DFT results

## isolated Li⁰–Si⁰ atom pair, zero of energy at infinitely separated atoms, lowest electronic state obtained
scalar-relativistic PBE0 results
remark: not checked against measurements
pair interaction energy at an interatomic distance of 2 Å: -1.406 eV

## isolated Ca⁰–Mo⁰ atom pair, zero of energy at infinitely separated atoms, lowest electronic state obtained
scalar-relativistic ωB97M-V results
remark: not checked against measurements
pair interaction energy at an interatomic distance of 1.2 Å: 51.08 eV
pair interaction energy at an interatomic distance of 1.3 Å: 33.18 eV
pair interaction energy at an interatomic distance of 1.4 Å: 21.27 eV
pair interaction energy at an interatomic distance of 1.5 Å: 13.47 eV
pair interaction energy at an interatomic distance of 1.6 Å: 8.474 eV
pair interaction energy at an interatomic distance of 1.8 Å: 3.617 eV

## isolated F⁰–I⁰ atom pair, zero of energy at infinitely separated atoms, lowest electronic state obtained
scalar-relativistic LDA results
remark: not checked against measurements
pair interaction energy at an interatomic distance of 1.8 Å: -4.120 eV

## isolated B⁰–Ti⁰ atom pair, zero of energy at infinitely separated atoms, lowest electronic state obtained
scalar-relativistic ωB97M-V results
remark: not checked against measurements
pair interaction energy at an interatomic distance of 0.35 Å: 725.0 eV
pair interaction energy at an interatomic distance of 0.4 Å: 520.0 eV
pair interaction energy at an interatomic distance of 0.45 Å: 385.9 eV
pair interaction energy at an interatomic distance of 0.5 Å: 293.4 eV
pair interaction energy at an interatomic distance of 0.6 Å: 173.0 eV
pair interaction energy at an interatomic distance of 0.7 Å: 99.72 eV

## isolated Ca⁰–Ir⁰ atom pair, zero of energy at infinitely separated atoms, lowest electronic state obtained
scalar-relativistic PBE0 results
remark: not checked against measurements; lacks spin-orbit coupling, which matters here
pair interaction energy at an interatomic distance of 1.6 Å: 4.087 eV
pair interaction energy at an interatomic distance of 1.8 Å: -0.349 eV
pair interaction energy at an interatomic distance of 2 Å: -1.802 eV

## isolated F⁰–Rb⁰ atom pair, zero of energy at infinitely separated atoms, lowest electronic state obtained
scalar-relativistic ωB97M-V results
remark: not checked against measurements
pair interaction energy at an interatomic distance of 0.15 Å: 11004.4 eV
pair interaction energy at an interatomic distance of 0.2 Å: 6431.5 eV
pair interaction energy at an interatomic distance of 0.25 Å: 4100.8 eV
pair interaction energy at an interatomic distance of 0.3 Å: 2699.8 eV
pair interaction energy at an interatomic distance of 0.35 Å: 1838.2 eV
pair interaction energy at an interatomic distance of 0.4 Å: 1293.4 eV

## an isolated pair of neutral Br and Zr atoms, lowest electronic state found, relative to the separate atoms
scalar-relativistic PBE0 results
remark: not checked against measurements
pair interaction energy at an interatomic distance of 0.3 Å: 8848.4 eV
pair interaction energy at an interatomic distance of 0.35 Å: 5935.4 eV
pair interaction energy at an interatomic distance of 0.4 Å: 4118.8 eV
pair interaction energy at an interatomic distance of 0.45 Å: 2984.4 eV
pair interaction energy at an interatomic distance of 0.5 Å: 2196.3 eV
pair interaction energy at an interatomic distance of 0.6 Å: 1169.0 eV

## isolated Be⁰–Cl⁰ atom pair, zero of energy at infinitely separated atoms, lowest electronic state obtained
scalar-relativistic ωB97M-V results
remark: not checked against measurements
pair interaction energy at an interatomic distance of 0.07 Å: 8844.5 eV
pair interaction energy at an interatomic distance of 0.1 Å: 5261.5 eV
pair interaction energy at an interatomic distance of 0.125 Å: 3708.4 eV
pair interaction energy at an interatomic distance of 0.15 Å: 2752.1 eV
pair interaction energy at an interatomic distance of 0.2 Å: 1685.1 eV
pair interaction energy at an interatomic distance of 0.25 Å: 1118.8 eV

## isolated Se⁰–In⁰ atom pair, zero of energy at infinitely separated atoms, lowest electronic state obtained
scalar-relativistic MP2 results
remark: not checked against measurements
pair interaction energy at an interatomic distance of 1.6 Å: 11.31 eV
pair interaction energy at an interatomic distance of 1.8 Å: 2.564 eV
pair interaction energy at an interatomic distance of 2 Å: -1.210 eV
pair interaction energy at an interatomic distance of 2.2 Å: -2.584 eV

## isolated Zn⁰–Sr⁰ atom pair, zero of energy at infinitely separated atoms, lowest electronic state obtained
scalar-relativistic r2SCAN results
remark: not checked against measurements
pair interaction energy at an interatomic distance of 0.6 Å: 1031.0 eV
pair interaction energy at an interatomic distance of 0.7 Å: 568.1 eV
pair interaction energy at an interatomic distance of 0.8 Å: 327.1 eV
pair interaction energy at an interatomic distance of 0.9 Å: 199.4 eV
pair interaction energy at an interatomic distance of 1 Å: 127.1 eV
pair interaction energy at an interatomic distance of 1.1 Å: 83.35 eV

## isolated As⁰–Hg⁰ atom pair, zero of energy at infinitely separated atoms, lowest electronic state obtained
scalar-relativistic r2SCAN results
remark: not checked against measurements
pair interaction energy at an interatomic distance of 1.4 Å: 35.84 eV
pair interaction energy at an interatomic distance of 1.5 Å: 23.02 eV
pair interaction energy at an interatomic distance of 1.6 Å: 14.71 eV
pair interaction energy at an interatomic distance of 1.8 Å: 5.829 eV
pair interaction energy at an interatomic distance of 2 Å: 2.189 eV
pair interaction energy at an interatomic distance of 2.2 Å: 0.835 eV

## isolated Ne⁰–Zr⁰ atom pair, zero of energy at infinitely separated atoms, lowest electronic state obtained
scalar-relativistic CCSD(T) results
remark: not checked against measurements; less sure, as one determinant describes the pair poorly
pair interaction energy at an interatomic distance of 0.9 Å: 102.0 eV
pair interaction energy at an interatomic distance of 1 Å: 66.86 eV